Crystal  Space group  System  Method  Calculated energy band gap [eV]
Cd$_3$HgZn$_2$Te$_6$  P3m1, #156  at 0.5 GPa  AM05  0.25